optB86b-vdW gives Mg on the Mo site (MgMo) in B1 Mo1 (C2/c, #15) (1 in every 14 substituted) (remark: doubtful: it includes the strain energy of another functional's geometry) a substitution energy E_sub of 1.0 eV.
r²SCAN+D3(BJ) predicts that a neutral Pd-on-Cu antisite (PdCu) (site 2 of 2) in Cu6 Pd6 Y1 (C2/m, #12) (cell size N_atoms = 26) has a DOS near E_F (about ±0.4 eV) of 0.308 states/eV per atom.
r²SCAN+D3(BJ) gives Pt on the Nb site (PtNb) in Ca2 Nb2 O7 (Fd3̄m, #227) (1 in every 8 substituted) a computed widest band gap in the vicinity of the Fermi level of 1.937 eV and a computed HOMO-LUMO gap of 0.000 eV. As measured, undoped Ca2 Nb2 O7 (phase not stated) has a band gap of 4.3 eV (powder).
HSE06 predicts that the (101̄1) surface of Si3 Yb5 (P6₃/mcm, #193) (9.5 Å slab) has a DOS near E_F (about ±0.2 eV) of 0.354 states/eV per atom.
TM gives Au1 Se3 Th1 Tl1 (Cmcm, #63) (remark: doubtful: it includes the strain energy of another functional's geometry) an E_form of -1.0 eV per atom.
r²SCAN predicts that the (010) surface of Au1 Ba2 Cu1 (Amm2, #38) (11.3 Å slab) has a surface energy σ of 0.6 J/m^2.
r²SCAN+rVV10 predicts that Y2ZnMnO6 (C2/m) has a largest single-site spin moment (m_max) of 2.622 μ_B.
PET-MAD-S 1.6 (machine-learned potential) predicts that the (101) surface of Hf2 Rh3 Ti1 (P4/mmm, #123) (8.8 Å slab) has a surface energy σ of 2.3 J/m^2.
AM05 predicts that Al2 As1 Ga2 In2 P3 Sb2 (P1, #1) (remark: doubtful: it includes the strain energy of another functional's geometry) has an alloy formation enthalpy from the R3 parent compounds In₄Al₂P₃Sb₂As and Ga₄Al₂P₃Sb₂As of 26.46 meV per atom.
HSE06 gives the (001) surface of Mg2 Pt1 Sr1 (Cmcm, #63) (8.1 Å slab) (remark: doubtful: it includes the strain energy of another functional's geometry) a surface energy σ of 0.7 J/m^2.
PET-MAD-S 1.6 (machine-learned potential) predicts that the (112̄0) surface of 15R-ZnS (5.7 Å slab) has a surface energy σ of 0.6 J/m^2.
r²SCAN gives FeSeS (P2/m) a volume per atom of 15 Å³ per atom.
r²SCAN+D3(BJ)-ATM+SOC predicts that Au substituting for Ag in La2AgCu (Pmn21) (1 in 8) has a DOS near E_F (about ±0.4 eV) of 0.859 states/eV per atom.
HSE06 gives the (010) surface of Be1 Cl3 Rb1 (Cmc2₁, #36) (6.9 Å slab) a computed energy gap of 6.5 eV.
HSE06 predicts that the (010) surface of Ni3 Pt1 Si4 (P2₁/m, #11) (8.5 Å slab) has an electron work function of 4.7 eV.
r²SCAN+D3(BJ) predicts that the (110) surface of La3Ir3Ga2 (Cmcm) (7.8 Å film) has an electron work function of 2.6 eV.